Computed values

AlB4P5 (space group Cm), neutral P vacancy (site 4 of 5), 30-atom cell, from the pure elements by PET-OMat-S (machine-learned potential) -> defect formation enthalpy ΔH_f 5.15 eV
MgZnSSe (space group P3m1), neutral Se vacancy (next to 4 Mg), 48-atom cell, from the pure elements by r2SCAN -> defect formation enthalpy ΔH_f 4.19 eV
Pb2SSe (space group R-3m, No. 166), neutral S-on-Pb antisite, 28-atom supercell, referenced to the pure elements by r2SCAN (remark: doubtful: it includes the strain energy of another functional's geometry) -> defect formation enthalpy ΔH_f 2.73 eV
B2 RuAl (space group Pm-3m), neutral Al vacancy, 32-atom cell, Al-rich by PBEsol -> defect formation enthalpy ΔH_f 4.58 eV
Hf3ZrO8 (space group P1), neutral O vacancy (site 1 of 8), 36-atom cell, from the pure elements by MACE-MPA-0+D3(BJ) (machine-learned potential) -> defect formation enthalpy ΔH_f 5.68 eV
Ga6AsSb5 (space group Pm, No. 6), neutral Sb vacancy (site 4 of 5), 24-atom supercell, referenced to the pure elements by PBEsol -> defect formation enthalpy ΔH_f 2.39 eV
ZrGe5N8 (space group R-3m, No. 166), neutral N interstitial, 28-atom supercell, referenced to the pure elements by SevenNet-l3i5 (machine-learned potential) -> defect formation enthalpy ΔH_f 2.14 eV
hafnium indium carbide MAX phase (space group P63/mmc, No. 194), neutral C vacancy, 32-atom supercell, referenced to the pure elements by r2SCAN -> defect formation enthalpy ΔH_f 3.86 eV